With r2SCAN+rVV10, we obtain for monoclinic EuCl3 [P21/m] a mean on site force constant (Eu) of 93 N/m and a mean on site force constant (Cl) of 65 N/m.
Calculations on monoclinic Zn3Sb2 [C2/m] with r2SCAN+rVV10 yield a mean on site force constant (Zn) of 79 N/m and a mean on site force constant (Sb) of 126 N/m.
Calculations on rhombohedral ZrNb3O6 [R-3] with r²SCAN yield a mean on site force constant (Zr) of 350 N/m, a mean on site force constant (Nb) of 399 N/m and a mean on site force constant (O) of 203 N/m.
Calculations on tetragonal MnAl2Te4 [I-42m] with r2SCAN+rVV10 yield a mean on site force constant (Mn) of 93 N/m, a mean on site force constant (Al) of 130 N/m and a mean on site force constant (Te) of 108 N/m.
With r²SCAN, we obtain for triclinic Pb2VO2F5 [P-1] a mean on site force constant (Pb) of 93 N/m, a mean on site force constant (V) of 666 N/m, a mean on site force constant (O) of 249 N/m and a mean on site force constant (F) of 90 N/m.
Calculations on CsCl-type NiBe with r²SCAN yield a mean on site force constant (Ni) of 193 N/m and a mean on site force constant (Be) of 129 N/m.
Calculations on tetragonal Zn2SiTe4 [I-42m] with r2SCAN+rVV10 yield a mean on site force constant (Zn) of 86 N/m, a mean on site force constant (Si) of 184 N/m and a mean on site force constant (Te) of 117 N/m.
Calculations on monoclinic Cr5SnSe8 [Cm] with r²SCAN yield a mean on site force constant (Cr) of 143 N/m, a mean on site force constant (Sn) of 25 N/m and a mean on site force constant (Se) of 112 N/m.